Computed values

1. Ti4MnPt5 (Pmmm): r2SCAN spontaneous magnetization 0.099 T, spin polarization of the density of states at the Fermi level -20 %
2. Tl2InNpI6 (R3): r2SCAN+U spontaneous magnetization 0.097 T
3. CsZn2PuBr8 (R-3): r2SCAN+rVV10 spontaneous magnetization 0.15 T
4. Cs2HgNp3S8 (R3m): r2SCAN+rVV10 spontaneous magnetization 0.18 T, spin polarization of the density of states at the Fermi level 100 %
5. Mo4Fe2N (Fd-3m): r2SCAN spontaneous magnetization 0.55 T, spin polarization of the density of states at the Fermi level -36 %
6. BaCaSb (P4/nmm): r2SCAN+rVV10 spontaneous magnetization 0.10 T, spin polarization of the density of states at the Fermi level 84 %
7. KIn2PuCl6 (C2): r2SCAN+U spontaneous magnetization 0.17 T
8. CeNiScSe3 (Cmcm): r2SCAN spontaneous magnetization 0.093 T, spin polarization of the density of states at the Fermi level 64 %
9. Sr13Al14 (C2/m): r2SCAN spontaneous magnetization 0.016 T, spin polarization of the density of states at the Fermi level -12 %
10. Ti2Co4Al3 (P-3m1): r2SCAN spontaneous magnetization 0.42 T, spin polarization of the density of states at the Fermi level 9 %
11. MgUF6 (Fm-3m): r2SCAN+U spontaneous magnetization 0.16 T
12. CsPtNpS3 (Cmcm): r2SCAN+rVV10 spontaneous magnetization 0.20 T, spin polarization of the density of states at the Fermi level 40 %
13. AcNpO4 (C2/c): r2SCAN+U spontaneous magnetization 0.25 T
14. Ba2InBiAs (P21/m): r2SCAN+rVV10 spontaneous magnetization 0.025 T, spin polarization of the density of states at the Fermi level -3 %
15. KMnFe2Br8 (P1): r2SCAN+U+rVV10 spontaneous magnetization 0.12 T
16. NaNb4(PO4)6 (R-3): r2SCAN spontaneous magnetization 0.071 T
17. RbNa2PuI6 (R3): r2SCAN+U spontaneous magnetization 0.13 T
18. CdInVCl6 (C2): r2SCAN+U+rVV10 spontaneous magnetization 0.095 T
19. C24H22Mn3N28 (C2): r2SCAN+rVV10 spontaneous magnetization 0.068 T
20. CaBiRh2O6 (R3): r2SCAN spontaneous magnetization 0.070 T, spin polarization of the density of states at the Fermi level 22 %
21. CuHgPuO5 (C2/c): r2SCAN+U spontaneous magnetization 0.096 T
22. K3Pu(BO3)2 (C2/m): r2SCAN+U spontaneous magnetization 0.32 T
23. Y14Ge4O29F5 (P1): r2SCAN spontaneous magnetization 0.080 T
24. Na2LiCeI6 (R3): r2SCAN+U spontaneous magnetization 0.030 T
25. Sc6CuAl3 (P21/m): r2SCAN spontaneous magnetization 0.064 T, spin polarization of the density of states at the Fermi level 10 %
26. Lu2Ni21B6 (Fm-3m): r2SCAN spontaneous magnetization 0.042 T, spin polarization of the density of states at the Fermi level -13 %
27. Hf2FeNi9 (P4/mmm): r2SCAN spontaneous magnetization 0.44 T, spin polarization of the density of states at the Fermi level -69 %
28. LaFeCo3B (P6/mmm): r2SCAN spontaneous magnetization 0.74 T, spin polarization of the density of states at the Fermi level -58 %
29. Ni2IrGa (P4/mmm): r2SCAN spontaneous magnetization 0.25 T, spin polarization of the density of states at the Fermi level -19 %
30. Na2SrMnV2O8 (P21/c): r2SCAN+U spontaneous magnetization 0.32 T
31. Fe2Rh (Cmmm): r2SCAN spontaneous magnetization 2.12 T, spin polarization of the density of states at the Fermi level -20 %
32. Fe2Sc2O7 (Fd-3m): r2SCAN+U spontaneous magnetization 0.82 T, spin polarization of the density of states at the Fermi level 100 %